Within r2SCAN, PtGa (P213, cubic) is found to have a density of 14.77 g/cm³, a cohesive energy of 4.94 eV/atom and a states at Fermi level of 0.212 per eV per atom.

Within r2SCAN+rVV10, GaSbSiSe2 (P63mc) is found to have a density of 4.55 g/cm³, an energy above competing phases of 97 meV/atom and a cohesive energy of 3.54 eV/atom.

YHf2VO8 (I-42m, tetragonal) was studied in r2SCAN, where its density equals 7.47 g/cm³, its energy above competing phases equals 76 meV/atom and its cohesive energy equals 7.16 eV/atom.

ZnCoVO4 (Imma) was studied in r2SCAN+U, where its density equals 5.39 g/cm³ and its energy above competing phases equals 1 meV/atom.

ScHf6TiN10 (P-1, triclinic) was studied in r2SCAN, where its density equals 9.66 g/cm³, its energy above competing phases equals 77 meV/atom and its cohesive energy equals 7.11 eV/atom.

AgHg2AlO4 (P-421c, tetragonal) was studied in r2SCAN+rVV10, where its density equals 8.77 g/cm³, its energy above competing phases equals 121 meV/atom and its cohesive energy equals 3.69 eV/atom.

Within r2SCAN, LuRhO3 (Pca21, orthorhombic) is found to have a density of 9.34 g/cm³ and a cohesive energy of 5.93 eV/atom.

BaCa7Mn15BeP16 (P3m1) was studied in HSE06, where its density equals 3.54 g/cm³ and its energy above competing phases equals 24 meV/atom.

Ga2SnBi2 (I4/mmm) was studied in r2SCAN+rVV10, where its density equals 8.72 g/cm³, its energy above competing phases equals 176 meV/atom, its cohesive energy equals 2.75 eV/atom and its states at Fermi level equals 0.44 per eV per atom.

Within r2SCAN+rVV10, BP (P42/mnm, tetragonal) is found to have a density of 2.83 g/cm³, an energy above competing phases of 157 meV/atom and a cohesive energy of 5.26 eV/atom. Experimentally, BP (cubic, F-43m) has a density of 2.97 g/cm³ (theoretical density). Experimentally, BP (zincblende, F-43m) has a cohesive energy of 5.2 eV per atom.

In6AlAs7 (R3) was studied in r2SCAN+rVV10, where its density equals 5.40 g/cm³, its energy above competing phases equals 2 meV/atom and its cohesive energy equals 3.32 eV/atom.

Zr3Be5Si (P-6m2, hexagonal) was studied in r2SCAN, where its density equals 4.61 g/cm³, its energy above competing phases equals 46 meV/atom, its cohesive energy equals 4.93 eV/atom and its states at Fermi level equals 0.34 per eV per atom.

Within r2SCAN+rVV10, Cs2CaSiTe4 (I-42m, tetragonal) is found to have a density of 4.46 g/cm³, an energy above competing phases of 56 meV/atom and a cohesive energy of 3.38 eV/atom.

Within r2SCAN, Ba2Cu2HfS5 (C2/m, monoclinic) is found to have a density of 5.53 g/cm³, an energy above competing phases of -26 meV/atom and a cohesive energy of 4.96 eV/atom.

CuTi8N4S8 (R-3m, rhombohedral) was studied in r2SCAN, where its density equals 4.19 g/cm³, its energy above competing phases equals 88 meV/atom, its cohesive energy equals 5.54 eV/atom and its states at Fermi level equals 0.33 per eV per atom.

Ta8PdCu (R-3m, rhombohedral) was studied in r2SCAN+rVV10, where its density equals 15.78 g/cm³, its energy above competing phases equals 185 meV/atom, its cohesive energy equals 7.36 eV/atom and its states at Fermi level equals 0.85 per eV per atom.

Within r2SCAN, Tl2Ga2Se3S (C2/c, monoclinic) is found to have a density of 6.07 g/cm³, an energy above competing phases of 0 meV/atom and a cohesive energy of 3.26 eV/atom.

Within r2SCAN, CuGa5S8 (P-4, tetragonal) is found to have a density of 3.85 g/cm³, an energy above competing phases of 12 meV/atom and a cohesive energy of 3.76 eV/atom.

rock-salt ThC was studied in r2SCAN, where its density equals 10.51 g/cm³, its energy above competing phases equals -2 meV/atom, its cohesive energy equals 7.19 eV/atom and its states at Fermi level equals 0.40 per eV per atom. As measured, it has a density of 10.65 g/cm³ (given as specific gravity) and a cohesive energy of 1435 kJ/mol, or 7.436 eV per atom (heats of formation).

V2CuGa4 (P4/mbm, tetragonal) was studied in r2SCAN, where its density equals 6.95 g/cm³, its energy above competing phases equals 19 meV/atom, its cohesive energy equals 3.76 eV/atom and its states at Fermi level equals 0.30 per eV per atom.

CoAlO3 (P63/mmc, hexagonal) (ISPIN = 1) was studied in r2SCAN, where its density equals 5.01 g/cm³ and its cohesive energy equals 5.61 eV/atom.

Within r2SCAN+rVV10, K2Zn13Se14 (P-4m2, tetragonal) is found to have a density of 5.05 g/cm³ and a cohesive energy of 2.98 eV/atom.

Within r2SCAN, Y2OSe2 (Pnma, orthorhombic) is found to have a density of 5.31 g/cm³ and a cohesive energy of 6.02 eV/atom.

Within r2SCAN+rVV10, CuZn3Al2 (P63/mmc, hexagonal) is found to have a density of 6.15 g/cm³, a cohesive energy of 2.80 eV/atom and a states at Fermi level of 0.275 per eV per atom.

AgInS2 (Pna21, orthorhombic) was studied in r2SCAN+rVV10, where its density equals 4.91 g/cm³, its energy above competing phases equals -9 meV/atom and its cohesive energy equals 3.55 eV/atom. When AgInS2 (chalcopyrite, I-42d) is measured, the density is 4.97 g/cm³.

Within r2SCAN, Ca15Rh(O2)16 (C2, monoclinic) is found to have a density of 3.39 g/cm³, an energy above competing phases of 136 meV/atom and a cohesive energy of 4.62 eV/atom.

Ge3Si (P-4m2, tetragonal) was studied in r2SCAN, where its density equals 4.63 g/cm³, its energy above competing phases equals 8 meV/atom and its cohesive energy equals 4.07 eV/atom.

Within r2SCAN, LiBaMgInSe4 (I-4, tetragonal) is found to have a density of 4.49 g/cm³, an energy above competing phases of 30 meV/atom and a cohesive energy of 3.69 eV/atom.

Sc3B4Br (P-6m2, hexagonal) was studied in r2SCAN, where its density equals 4.30 g/cm³, its energy above competing phases equals 80 meV/atom, its cohesive energy equals 5.73 eV/atom and its states at Fermi level equals 0.30 per eV per atom.

Within r2SCAN, Sc2NiAs (Pmc21, orthorhombic) is found to have a density of 5.26 g/cm³, an energy above competing phases of 41 meV/atom, a cohesive energy of 4.88 eV/atom and a states at Fermi level of 0.48 per eV per atom.

Mn4Co5Sb4 (I4/m, tetragonal) was studied in r2SCAN, where its density equals 7.32 g/cm³, its energy above competing phases equals 207 meV/atom, its cohesive energy equals 3.57 eV/atom and its states at Fermi level equals 0.57 per eV per atom.

Ta9V2S2 (I4/mmm, tetragonal) was studied in r2SCAN, where its density equals 13.25 g/cm³, its cohesive energy equals 6.99 eV/atom and its states at Fermi level equals 0.879 per eV per atom.